{"formula": "alpha′-Ag₃In", "sg": "Pm3̄m, no. 221", "case": "copper substituting for indium (CuIn), 1/8 substitution", "xc": "r2SCAN+SOC", "density of states within about 0.4 eV of the Fermi level [states/eV per atom]": 0.285}
{"formula": "ZrZnInAl", "sg": "Pmmm, no. 47", "xc": "r²SCAN", "density of states within about 0.4 eV of the Fermi level [states/eV per atom]": 0.258}
{"formula": "Ni₃Sb", "sg": "Pm3̄m, no. 221", "xc": "PBEsol", "density of states within about 0.4 eV of the Fermi level [states/eV per atom]": 0.768}
{"formula": "magnetite (Fe₃O₄)", "sg": "Fd3̄m, no. 227", "case": "chlorine substituting for iron (ClFe) (4-fold site), 1/12 substitution", "xc": "AM05", "density of states within about 0.4 eV of the Fermi level [states/eV per atom]": 1.086, "spin polarisation near the Fermi level [%]": -24.18, "net spin moment of the cell [μB]": 43.76, "largest spin moment on one atom [μB]": 3.831}
{"formula": "D024 ZrPt₃", "case": "yttrium substituting for zirconium (YZr) (site 2 of 2), 1/8 substitution", "xc": "HSE06", "density of states within about 0.4 eV of the Fermi level [states/eV per atom]": 0.226}
{"formula": "PdW₁₅", "sg": "R3̄m, no. 166", "case": "two solute atoms far from each other", "xc": "PBEsol", "density of states within about 0.4 eV of the Fermi level [states/eV per atom]": 0.589}
{"formula": "La₂AgGa₁₀", "sg": "C2/m, no. 12", "xc": "HSE06", "density of states within about 0.4 eV of the Fermi level [states/eV per atom]": 0.249}
{"formula": "Mg₈Al₁₅Ge", "sg": "C2, no. 5", "xc": "r2SCAN-L", "density of states within about 0.4 eV of the Fermi level [states/eV per atom]": 0.429}
{"formula": "Sr₂Pd₄SnSb₃", "sg": "P4̄m2, no. 115", "case": "neutral vacancy on the antimony sublattice (VSb) (5-fold site), simulation box of 30 atoms", "xc": "MS-B86bl", "density of states within about 0.4 eV of the Fermi level [states/eV per atom]": 0.451}
{"formula": "Ti6Ga2P", "sg": "P-62m", "xc": "optB86b-vdW", "density of states within about 0.4 eV of the Fermi level [states/eV per atom]": 0.996}
{"formula": "Ta₇VCr₂Mn₂", "sg": "I4mm, no. 107", "xc": "r²SCAN", "density of states within about 0.4 eV of the Fermi level [states/eV per atom]": 0.752, "energy of mixing from V4CrMn and Ta4CrMn in the P4/mmm structure [meV/atom]": 26.55}
{"formula": "V3WAl2C2", "sg": "P3m1", "xc": "r²SCAN", "density of states within about 0.4 eV of the Fermi level [states/eV per atom]": 0.552}
{"formula": "FeGeOS", "sg": "P2₁2₁2₁, no. 19", "xc": "LDA", "density of states within about 0.4 eV of the Fermi level [states/eV per atom]": 0.551, "spin polarisation near the Fermi level [%]": -20.66, "largest spin moment on one atom [μB]": 1.154}
{"formula": "Hf₃Ru₄Fe", "sg": "P4/mmm, no. 123", "case": "neutral hafnium on the iron site (HfFe), simulation box of 32 atoms", "xc": "PBEsol", "density of states within about 0.4 eV of the Fermi level [states/eV per atom]": 0.397, "spin polarisation near the Fermi level [%]": 1.68, "net spin moment of the cell [μB]": 12.89, "largest spin moment on one atom [μB]": 3.207}
{"formula": "Ru₃Rh₂CoAl₆", "sg": "Immm, no. 71", "case": "neutral vacancy on the rhodium sublattice (VRh), simulation box of 24 atoms", "xc": "PBEsol", "density of states within about 0.4 eV of the Fermi level [states/eV per atom]": 0.449}
{"formula": "WCoGe₂Si₂", "sg": "P4/mmm, no. 123", "case": "gallium substituting for silicon (GaSi), dopant: Ga, 12.5%", "xc": "HSE06", "density of states within about 0.4 eV of the Fermi level [states/eV per atom]": 0.174}
{"formula": "LaIrCu", "sg": "C2/m, no. 12", "xc": "optPBE-vdW", "density of states within about 0.4 eV of the Fermi level [states/eV per atom]": 0.548}
{"formula": "Cu₆MnO₈", "sg": "I4/mmm, no. 139", "case": "lithium substituting for copper (LiCu), 1/12 substitution", "xc": "r²SCAN", "density of states within about 0.4 eV of the Fermi level [states/eV per atom]": 0.229, "spin polarisation near the Fermi level [%]": -11.13, "net spin moment of the cell [μB]": 2.14}
{"formula": "Ru2IrCo", "sg": "P-6m2", "case": "Pt substituting for Co, 25% Pt", "xc": "r²SCAN", "density of states within about 0.4 eV of the Fermi level [states/eV per atom]": 0.983, "spin polarisation near the Fermi level [%]": 1.08, "largest spin moment on one atom [μB]": 1.632}
{"formula": "ZrTiPd₂Cu₂Al₂", "sg": "P4̄m2, no. 115", "xc": "HSE06", "density of states within about 0.4 eV of the Fermi level [states/eV per atom]": 0.334}
{"formula": "Ba₃AgSb₂O₉", "sg": "P3̄m1, no. 164", "case": "neutral hydrogen interstitial defect (Hᵢ), simulation box of 45 atoms", "xc": "v2-sregTM", "remark": "doubtful: a missing or small moment may come from starting with too little spin, or none", "density of states within about 0.4 eV of the Fermi level [states/eV per atom]": 0.196}
{"formula": "Sc₂Ge₃S₃Te₃", "sg": "R3m, no. 160", "xc": "vdW-DF2", "density of states within about 0.4 eV of the Fermi level [states/eV per atom]": 0.351}
{"formula": "ZrNb₂N₃", "sg": "R32, no. 155", "case": "neutral vacancy on the zirconium sublattice (VZr), simulation box of 48 atoms", "xc": "HSE06", "density of states within about 0.4 eV of the Fermi level [states/eV per atom]": 0.254}
{"formula": "Ti₂PtAl₃", "sg": "Cmmm, no. 65", "case": "neutral vacancy on the platinum sublattice (VPt), simulation box of 36 atoms", "xc": "AM05", "density of states within about 0.4 eV of the Fermi level [states/eV per atom]": 0.701}